{"formula": "H4FeNBr3", "sg": "No. 173", "case": "phosphorus substituting for nitrogen (P(N)), 1 of 4 replaced", "xc": "r2SCAN", "net μ_spin per cell [Bohr magnetons]": 16, "largest on-site spin moment [Bohr magnetons]": 3.604}
{"formula": "AuRb4I2Cl", "sg": "No. 10", "case": "neutral missing iodine atom (v(I)) (site 2 of 2), supercell size: 32 atoms", "xc": "MS-B86bl", "net μ_spin per cell [Bohr magnetons]": 1.002, "largest on-site spin moment [Bohr magnetons]": 0.008}
{"formula": "GaAl6Sb7", "sg": "R3m", "case": "neutral Al vacancy (site 5 of 6), 42-atom cell", "xc": "PBEsol", "remark": "doubtful", "net μ_spin per cell [Bohr magnetons]": 1}
{"formula": "β-SeO2", "sg": "Pmc21", "case": "H substituting for O (site 3 of 3), 1 in 16", "xc": "rVV10", "net μ_spin per cell [Bohr magnetons]": 1, "largest on-site spin moment [Bohr magnetons]": 0.184}
{"formula": "CoCuIn2", "sg": "P6/mmm", "case": "neutral Cu-on-In antisite (next to 6 Co), 36-atom cell", "xc": "LDA", "remark": "doubtful", "net μ_spin per cell [Bohr magnetons]": 11.27}
{"formula": "Sr4RuFeO8", "sg": "Cmmm", "case": "neutral Sr interstitial, 28-atom cell", "xc": "HSE06", "net μ_spin per cell [Bohr magnetons]": 14, "largest on-site spin moment [Bohr magnetons]": 4.130}
{"formula": "BiTlNaCs", "sg": "No. 160", "case": "neutral thallium self-interstitial (Tl(i)), supercell size: 32 atoms", "xc": "PBEsol", "remark": "doubtful", "net μ_spin per cell [Bohr magnetons]": 0.127, "largest on-site spin moment [Bohr magnetons]": 0.011}
{"formula": "stannite copper cadmium tin sulphide", "sg": "No. 121", "case": "cobalt substituting for tin (Co(Sn)), 1 of 4 replaced", "xc": "PBEsol", "remark": "doubtful: the moment doesn't fit the electron count, so bands are partly filled on this k-mesh", "net μ_spin per cell [Bohr magnetons]": 2.084, "largest on-site spin moment [Bohr magnetons]": 1.520}
{"formula": "VMnTlCl6", "sg": "No. 149", "case": "neutral missing chlorine atom (Va(Cl)), supercell size: 27 atoms", "xc": "HISS", "net μ_spin per cell [Bohr magnetons]": 22, "largest on-site spin moment [Bohr magnetons]": 4.623}
{"formula": "Rb2K4SbBi", "sg": "No. 187", "case": "strontium substituting for rubidium (Sr(Rb)) (next to 3 Bi and 6 K), 25% Sr substitution", "xc": "PBEsol", "remark": "doubtful", "net μ_spin per cell [Bohr magnetons]": 0.440, "largest on-site spin moment [Bohr magnetons]": 0.034}
{"formula": "scandium monosilicate (Sc2SiO5)", "sg": "No. 141", "case": "neutral missing scandium atom (v(Sc)), supercell size: 32 atoms", "xc": "r²SCAN+rVV10", "net μ_spin per cell [Bohr magnetons]": 3, "largest on-site spin moment [Bohr magnetons]": 0.556}
{"formula": "wurtzite AlN", "sg": "P63mc", "case": "Li substituting for Al, 1 in 36", "xc": "r2SCAN", "net μ_spin per cell [Bohr magnetons]": 2, "largest on-site spin moment [Bohr magnetons]": 0.460}
{"formula": "Co8Rh", "sg": "No. 139", "case": "neutral rhodium antisite on the cobalt site (Rh(Co)) (next to 11 Co and 1 Rh), supercell size: 27 atoms", "xc": "r2SCAN", "remark": "doubtful", "net μ_spin per cell [Bohr magnetons]": 46.45}
{"formula": "H2CuFe2As2O10", "sg": "No. 2", "case": "phosphorus substituting for arsenic (P(As)), 1 of 4 replaced", "xc": "r2SCAN", "remark": "not the ground state", "net μ_spin per cell [Bohr magnetons]": 22, "largest on-site spin moment [Bohr magnetons]": 4.044}
{"formula": "Ba4PdP2", "sg": "I-42d", "case": "Co substituting for Pd, 1 in 4", "xc": "DD-RSH-CAM", "remark": "doubtful", "net μ_spin per cell [Bohr magnetons]": 1}
{"formula": "Al3PtFe2", "sg": "No. 123", "case": "neutral missing aluminum atom (v(Al)) (14-fold site), supercell size: 24 atoms", "xc": "r2SCAN", "remark": "doubtful", "net μ_spin per cell [Bohr magnetons]": 16.28}
{"formula": "MgCaLi2Cl6", "sg": "No. 146", "case": "copper substituting for calcium (Cu(Ca)), 1 of 4 replaced", "xc": "PBEsol+SOC", "net μ_spin per cell [Bohr magnetons]": 0.996, "largest on-site spin moment [Bohr magnetons]": 0.524, "maximum magnitude of the site-projected orbital moment [Bohr magnetons]": 0.077}
{"formula": "InGeI3", "sg": "No. 63", "case": "lead substituting for indium (Pb(In)), 1 of 6 replaced", "xc": "HSE06", "remark": "doubtful", "net μ_spin per cell [Bohr magnetons]": 1}
{"formula": "barium indium oxide (Ba2In2O5)", "sg": "No. 15", "case": "zinc substituting for indium (Zn(In)), 1 of 8 replaced", "xc": "WC", "net μ_spin per cell [Bohr magnetons]": 1, "largest on-site spin moment [Bohr magnetons]": 0.446}
{"formula": "AlFeLa2O6", "sg": "No. 12", "case": "manganese substituting for iron (Mn(Fe)), 1 of 4 replaced", "xc": "r2SCAN", "remark": "not the ground state", "net μ_spin per cell [Bohr magnetons]": 19, "largest on-site spin moment [Bohr magnetons]": 4.039}
{"formula": "wolframite-type nickel(II) molybdate", "case": "iridium substituting for nickel (Ir(Ni)), 1 of 4 replaced", "xc": "PBEsol", "remark": "not the ground state", "net μ_spin per cell [Bohr magnetons]": 5, "largest on-site spin moment [Bohr magnetons]": 1.345}
{"formula": "ZrGeSiN4", "sg": "No. 24", "case": "aluminum substituting for germanium (Al(Ge)), 1 of 4 replaced", "xc": "PBEsol", "remark": "doubtful: the moment doesn't fit the electron count, so bands are partly filled on this k-mesh", "net μ_spin per cell [Bohr magnetons]": 0.740, "largest on-site spin moment [Bohr magnetons]": 0.081}
{"formula": "monoclinic ZrO2", "sg": "P21/c", "case": "Lu substituting for Zr, 6.25% Lu", "xc": "r²SCAN+D3(BJ)-ATM", "net μ_spin per cell [Bohr magnetons]": 1, "largest on-site spin moment [Bohr magnetons]": 0.114}
{"formula": "silver(I) dicyanamide (AgC2N3)", "sg": "No. 62", "case": "arsenic substituting for carbon (As(C)) (site 2 of 2), 1 of 16 replaced", "xc": "PBEsol+D3(BJ)", "net μ_spin per cell [Bohr magnetons]": 1, "largest on-site spin moment [Bohr magnetons]": 0.478}
{"formula": "IrCo5", "sg": "P-62m", "case": "Zn substituting for Co (next to 9 Co and 3 Ir), 1 in 30", "xc": "N12", "remark": "doubtful", "net μ_spin per cell [Bohr magnetons]": 47.4}
{"formula": "MnCuNaSe2", "sg": "No. 8", "case": "neutral missing manganese atom (v(Mn)), supercell size: 30 atoms", "xc": "BEEF-vdW", "remark": "doubtful: the moment doesn't fit the electron count, so bands are partly filled on this k-mesh", "net μ_spin per cell [Bohr magnetons]": 4.449, "largest on-site spin moment [Bohr magnetons]": 3.940}
{"formula": "VCsS2O8", "sg": "No. 147", "case": "neutral sulfur self-interstitial (S(i)), supercell size: 36 atoms", "xc": "r²SCAN+D3(BJ)", "net μ_spin per cell [Bohr magnetons]": 6, "largest on-site spin moment [Bohr magnetons]": 1.659}
{"formula": "MnAg2MgO4", "sg": "No. 10", "case": "neutral missing silver atom (v(Ag)) (site 1 of 2), supercell size: 32 atoms", "xc": "WC", "net μ_spin per cell [Bohr magnetons]": 11, "largest on-site spin moment [Bohr magnetons]": 2.753}
{"formula": "ZnAl2SnN4", "sg": "Pm", "case": "neutral Al vacancy (site 2 of 2), 32-atom cell", "xc": "r2SCAN", "net μ_spin per cell [Bohr magnetons]": 2.994, "largest on-site spin moment [Bohr magnetons]": 0.665}
{"formula": "rhombohedral barium titanium oxide", "case": "cobalt substituting for titanium (Co(Ti)), 1 of 9 replaced", "xc": "r2SCAN", "net μ_spin per cell [Bohr magnetons]": 5, "largest on-site spin moment [Bohr magnetons]": 3.108}
{"formula": "BaAu2O2", "sg": "I41/amd", "case": "neutral H interstitial, 30-atom cell", "xc": "LDA", "remark": "doubtful", "net μ_spin per cell [Bohr magnetons]": 0.353, "largest on-site spin moment [Bohr magnetons]": 0.075}
{"formula": "Al3In2P2Sb3", "sg": "No. 8", "case": "neutral missing indium atom (v(In)) (next to 4 P), supercell size: 30 atoms", "xc": "PBEsol", "remark": "doubtful: the moment doesn't fit the electron count, so bands are partly filled on this k-mesh", "net μ_spin per cell [Bohr magnetons]": 0.556, "largest on-site spin moment [Bohr magnetons]": 0.083}